Calculated properties

| crystal | symmetry | system | method | remark | E_form [eV/atom] | measured |
|---|---|---|---|---|---|---|
| orthorhombic Ga₄NPAs₂ | Amm2 | Imm2 order with 50% unlike pairs | PW91 | doubtful: it includes the strain energy of another functional's geometry | -0.17 | - |
| LiScVS4 | P2/m | - | SevenNet-l3i5 (machine-learned potential) | - | -1.27 | - |
| magnesium metasilicate perovskite | - | - | MACE-MPA-0 (machine-learned potential) | - | -2.74 | formation enthalpy = -1450 kJ/mol (perovskite, 298 K) |
| trigonal MgCd₂ZnO₄ (magnesium cadmium zinc oxide) | P3m1 | - | PBE | - | -1.47 | - |